Crystal & Space group & System & Method & Remark & Result \\
\hline
Ba2SrSn3O9 & Cmmm & - & rigid-ion Morse (force field) & - & G_VRH 91.73 GPa; Hill-averaged Young's modulus 229.7 GPa; Hill-averaged Poisson ratio 0.252; longitudinal acoustic velocity (polycrystalline average) 6.333 km/s; polycrystalline shear wave velocity 3.648 km/s; Debye temperature derived from elastic moduli 502.2 K \\
Ga5P2AsSb2 & R3m & - & PET-MAD-S 1.6 (machine-learned potential) & - & G_VRH 37.86 GPa; Hill-averaged Young's modulus 94.22 GPa; elastic stiffness c11 115.5 GPa; elastic stiffness c12 34.96 GPa; elastic stiffness c13 29.96 GPa; elastic stiffness c33 132.2 GPa \\
CrCo2Ni9 & P4/mmm & - & MEAM (force field) & - & G_VRH 88.03 GPa; Hill-averaged Young's modulus 229.2 GPa; elastic stiffness c11 263.9 GPa; elastic stiffness c12 157.6 GPa; elastic stiffness c13 157.3 GPa; elastic stiffness c33 261.4 GPa \\
LuCoPb & P63/mmc & - & PET-OMat-S (machine-learned potential) & - & G_VRH 15.89 GPa; Hill-averaged Young's modulus 44.87 GPa; Hill-averaged Poisson ratio 0.412 \\
BaAlO3 & Pm-3m & - & MACE-MPA-0 (machine-learned potential) & - & G_VRH 62.41 GPa; Hill-averaged Young's modulus 163.6 GPa; elastic stiffness c11 204.5 GPa; elastic stiffness c12 113.4 GPa; elastic stiffness c44 77.10 GPa; Hill-averaged Poisson ratio 0.310 \\
Hf5Ir & C2/m & in the Ta5Ir lattice & PET-MAD-S 1.6 (machine-learned potential) & - & G_VRH 62.77 GPa; Hill-averaged Young's modulus 170.7 GPa; Hill-averaged Poisson ratio 0.360; longitudinal acoustic velocity (polycrystalline average) 4.054 km/s; polycrystalline shear wave velocity 1.897 km/s; Debye temperature derived from elastic moduli 246.3 K \\
CsRbCdFeH6 & P3m1 & - & r2SCAN & - & G_VRH 13.62 GPa; Hill-averaged Young's modulus 34.41 GPa; elastic stiffness c11 35.31 GPa; elastic stiffness c12 15.01 GPa; elastic stiffness c13 1.03 GPa \\
Sc2TeSe & P4/mmm & - & PET-OMAD-S (machine-learned potential) & - & G_VRH 37.52 GPa; Hill-averaged Young's modulus 97.33 GPa; elastic stiffness c11 128.1 GPa; elastic stiffness c12 89.59 GPa; elastic stiffness c13 21.49 GPa; elastic stiffness c33 198.5 GPa \\
MoCo4Pt & F-43m & - & MACE-MPA-0 (machine-learned potential) & - & G_VRH 103.1 GPa; Hill-averaged Young's modulus 267.3 GPa; elastic stiffness c11 344.4 GPa; elastic stiffness c12 156.2 GPa; elastic stiffness c44 109.5 GPa; Hill-averaged Poisson ratio 0.296 \\
TaRu2P2 & P-3m1 & - & SevenNet-l3i5 (machine-learned potential) & - & G_VRH 47.24 GPa; Hill-averaged Young's modulus 132.2 GPa; elastic stiffness c11 286.8 GPa; elastic stiffness c12 237.4 GPa; elastic stiffness c13 156.4 GPa; elastic stiffness c33 313.0 GPa \\
SrCoIn & Pnma & in the SrIrIn lattice & SevenNet-l3i5 (machine-learned potential) & - & G_VRH 9.79 GPa; Hill-averaged Young's modulus 27.09 GPa; Hill-averaged Poisson ratio 0.383; longitudinal acoustic velocity (polycrystalline average) 2.955 km/s; polycrystalline shear wave velocity 1.286 km/s; Debye temperature derived from elastic moduli 149.0 K \\
Ba4SrCaN2Bi2 & Cmmm & - & r2SCAN & - & G_VRH 31.15 GPa; Hill-averaged Young's modulus 75.07 GPa; Hill-averaged Poisson ratio 0.205; longitudinal acoustic velocity (polycrystalline average) 3.771 km/s; polycrystalline shear wave velocity 2.297 km/s; Debye temperature derived from elastic moduli 239.0 K \\
CaSnCl6 & R-3 & in the CaTiCl6 lattice & r2SCAN & - & G_VRH 15.79 GPa; Hill-averaged Young's modulus 40.61 GPa; elastic stiffness c11 50.19 GPa; elastic stiffness c12 16.90 GPa; elastic stiffness c13 24.27 GPa \\
nickel(III) sulfide & R-3 & - & MACE-MPA-0 (machine-learned potential) & - & G_VRH 32.26 GPa; Hill-averaged Young's modulus 85.61 GPa; elastic stiffness c11 150.4 GPa; elastic stiffness c12 68.42 GPa; elastic stiffness c13 54.35 GPa; elastic stiffness c33 103.8 GPa \\
PbCd2SnS4 & Pmmm & - & PET-MAD-S 1.6 (machine-learned potential) & - & G_VRH 28.51 GPa; Hill-averaged Young's modulus 73.74 GPa; Hill-averaged Poisson ratio 0.293; longitudinal acoustic velocity (polycrystalline average) 3.990 km/s; polycrystalline shear wave velocity 2.157 km/s; Debye temperature derived from elastic moduli 252.0 K \\
Zr2MoGe6 & C222 & - & PET-OMat-S (machine-learned potential) & - & G_VRH 84.08 GPa; Hill-averaged Young's modulus 205.8 GPa; Hill-averaged Poisson ratio 0.224; longitudinal acoustic velocity (polycrystalline average) 5.572 km/s; polycrystalline shear wave velocity 3.323 km/s; Debye temperature derived from elastic moduli 423.4 K \\
Sr2Ca3Ni2 & C2/m & - & PET-OMat-S (machine-learned potential) & - & G_VRH 12.73 GPa; Hill-averaged Young's modulus 32.55 GPa; Hill-averaged Poisson ratio 0.278; longitudinal acoustic velocity (polycrystalline average) 3.636 km/s; polycrystalline shear wave velocity 2.017 km/s; Debye temperature derived from elastic moduli 212.3 K \\
SrTaSb2 & R-3m & - & MACE-MPA-0 (machine-learned potential) & - & G_VRH 28.31 GPa; Hill-averaged Young's modulus 72.45 GPa; elastic stiffness c11 85.93 GPa; elastic stiffness c12 20.86 GPa; elastic stiffness c13 50.76 GPa; elastic stiffness c33 90.62 GPa \\
Cd2STe & Pmc21 & - & r2SCAN & - & G_VRH 14.99 GPa; Hill-averaged Young's modulus 40.82 GPa; Hill-averaged Poisson ratio 0.362; longitudinal acoustic velocity (polycrystalline average) 3.611 km/s; polycrystalline shear wave velocity 1.679 km/s \\
Ba4Ga3Ge & Pmm2 & - & MACE-MPA-0 (machine-learned potential) & - & G_VRH 10.13 GPa; Hill-averaged Young's modulus 26.62 GPa; Hill-averaged Poisson ratio 0.314; longitudinal acoustic velocity (polycrystalline average) 2.765 km/s; polycrystalline shear wave velocity 1.440 km/s; Debye temperature derived from elastic moduli 146.2 K \\
VHf2NbO8 & Cmm2 & - & PET-OMat-S (machine-learned potential) & - & G_VRH 83.03 GPa; Hill-averaged Young's modulus 219.0 GPa; Hill-averaged Poisson ratio 0.319; longitudinal acoustic velocity (polycrystalline average) 6.613 km/s; polycrystalline shear wave velocity 3.412 km/s; Debye temperature derived from elastic moduli 494.0 K \\
La3Cu2Ge4 & C2/m & - & MACE-MPA-0 (machine-learned potential) & - & G_VRH 42.77 GPa; Hill-averaged Young's modulus 106.0 GPa; Hill-averaged Poisson ratio 0.240; longitudinal acoustic velocity (polycrystalline average) 4.304 km/s; polycrystalline shear wave velocity 2.518 km/s; Debye temperature derived from elastic moduli 293.1 K \\
TaW6Ru & P4/mmm & - & SevenNet-0 (machine-learned potential) & - & G_VRH 29.61 GPa; Hill-averaged Young's modulus 85.95 GPa; elastic stiffness c11 351.6 GPa; elastic stiffness c12 266.5 GPa; elastic stiffness c13 272.8 GPa; elastic stiffness c33 333.0 GPa \\
Ba2CdZnO2S2 & P3m1 & - & rVV10 & - & G_VRH 22.52 GPa; Hill-averaged Young's modulus 59.71 GPa; elastic stiffness c11 89.10 GPa; elastic stiffness c12 48.38 GPa; elastic stiffness c13 41.46 GPa \\
TiRu8 & I4/mmm & - & PET-MAD-S 1.6 (machine-learned potential) & - & G_VRH 104.7 GPa; Hill-averaged Young's modulus 274.7 GPa; elastic stiffness c11 393.8 GPa; elastic stiffness c12 139.1 GPa; elastic stiffness c13 196.8 GPa; elastic stiffness c33 338.9 GPa \\
Co4MgIn3 & P4/mmm & - & PET-OMat-S (machine-learned potential) & - & G_VRH 56.84 GPa; Hill-averaged Young's modulus 146.1 GPa; elastic stiffness c11 156.0 GPa; elastic stiffness c12 94.87 GPa; elastic stiffness c13 88.13 GPa; elastic stiffness c33 166.0 GPa \\
CuInSnTe4 & Imma & - & MACE-MPA-0 (machine-learned potential) & - & G_VRH 13.56 GPa; Hill-averaged Young's modulus 36.92 GPa; Hill-averaged Poisson ratio 0.361; longitudinal acoustic velocity (polycrystalline average) 3.180 km/s; polycrystalline shear wave velocity 1.481 km/s; Debye temperature derived from elastic moduli 158.1 K \\
KBe4As3 & P4/mmm & - & r2SCAN & - & G_VRH 32.34 GPa; Hill-averaged Young's modulus 79.69 GPa; elastic stiffness c11 147.8 GPa; elastic stiffness c12 5.44 GPa; elastic stiffness c13 19.34 GPa \\
Ba4SrPbN2Bi2 & Cmmm & - & PBEsol & - & G_VRH 23.10 GPa; Hill-averaged Young's modulus 58.81 GPa; Hill-averaged Poisson ratio 0.273; longitudinal acoustic velocity (polycrystalline average) 3.255 km/s; polycrystalline shear wave velocity 1.820 km/s; Debye temperature derived from elastic moduli 192.6 K \\
PuO & R-3m & - & MACE-MPA-0 (machine-learned potential) & doubtful & G_VRH 66.68 GPa; Hill-averaged Young's modulus 174.0 GPa; Hill-averaged Poisson ratio 0.305; longitudinal acoustic velocity (polycrystalline average) 4.100 km/s; polycrystalline shear wave velocity 2.172 km/s; Debye temperature derived from elastic moduli 291.3 K \\
VGa2O4 & Imma & - & CHGNet 0.3.0 (machine-learned potential) & - & G_VRH 41.94 GPa; Hill-averaged Young's modulus 114.5 GPa; Hill-averaged Poisson ratio 0.365; longitudinal acoustic velocity (polycrystalline average) 6.021 km/s; polycrystalline shear wave velocity 2.772 km/s; Debye temperature derived from elastic moduli 417.4 K \\
SrNiPdGeSi & Pma2 & - & MACE-MPA-0 (machine-learned potential) & - & G_VRH 36.91 GPa; Hill-averaged Young's modulus 97.08 GPa; Hill-averaged Poisson ratio 0.315; longitudinal acoustic velocity (polycrystalline average) 4.616 km/s; polycrystalline shear wave velocity 2.399 km/s; Debye temperature derived from elastic moduli 303.3 K \\